- α-cristobalite SiO2(101) with 4.9 single silanols per nm², band of the bend of OH bonded to Si (the higher in wavenumber of 2 such; one mode per cell) at the reacting site after the step O-SiMe3* + ZnEt2 → O-ZnEt* + SiMe3Et (earlier: SiMe3(NMe2) binds at O-H and loses NMe2 as HNMe2), 1.6 nm² cell: r²SCAN+rVV10 (remark: such values missed their lab check in r2SCAN+rVV10; the product may have lower forms) harmonic frequency 987 cm^-1, ω_harm (D in place of H) 768 cm^-1
- amorphous Si3N4 surface terminated with 4.3 NH2 and 4.3 NH groups per nm², band of the Si-N stretch of NH2 bonded to Si (2 modes per cell) at the reacting site after the step N-H* + Hf(NMe2)4 → N-Hf(NMe2)3* + HNMe2, supercell cross-section 1.2 nm²: GGA-PBEsol (remark: such values missed their lab check in r2SCAN+rVV10; one small patch, and a learned potential made the glass; the product may have lower forms) harmonic vibrational frequency (intensity-weighted average) 801 cm^-1